r2SCAN meta-GGA gives SrCaGe2 (Amm2) a density of states within about 0.4 eV of the Fermi level of 0.354 states/eV per atom, a highest zone-centre vibration of the computed cell of 202.6 cm⁻¹ and an energy of mixing from SrGe and CaGe in the Cmcm structure of 13.24 meV/atom.